[r2SCAN on HSE06 geometries] diamond cubic silicon in Fd3̄m, Au-F pair (Au(Si)–Fᵢ), charge -1, spin 1/2, about Cs symmetry, nucleus: Si with 3 Si at 2.31 to 2.33 Å and 1 Au at 2.34 Å, 4.03 Å from the atom with the most spin, mean of 2 alike (remark: sensitive to the k-mesh): spin-up minus spin-down electron count in the atom's Voronoi cell = 0.059 electrons
[PBEsol on HSE06 geometries] 4H-silicon carbide in P6₃mc, B on the C site, 4H polytype, charge +1, spin 1, on the quasi-cubic site of C, about Cs symmetry, nucleus: Si with 4 C at 1.88 to 1.90 Å, 4.77 Å from the atom with the most spin, mean of 2 alike (remark: the ground state is unsure): spin-up minus spin-down electron count in the atom's Voronoi cell = 0.013 electrons
[PBEsol on HSE06 geometries] monoclinic hafnium oxide in P2₁/c, interstitial Fe, charge +3, spin 3/2, about Ci symmetry, nucleus: Hf with 7 O at 2.03 to 2.23 Å, 3.01 Å from the atom with the most spin, mean of 2 alike: spin-up minus spin-down electron count in the atom's Voronoi cell = 0.002 electrons
[hybrid DFT (HSE06)] low quartz (silica), B-H pair (B(Si)–Hᵢ), charge +1, spin 1/2, about C1 symmetry, nucleus: Si with 4 O at 1.59 to 1.71 Å, 1.71 Å from the atom with the most spin (remark: HSE06, which gave the structure, may spread the hole too far): spin-up minus spin-down electron count in the atom's Voronoi cell = -0.007 electrons, Ns↑ − Ns↓ in the atom's PAW sphere = -0.002 electrons, l = 1 component of the spin population in the atom's PAW sphere = -0.006 electrons, d-orbital spin population in the atom's PAW sphere = -0.002 electrons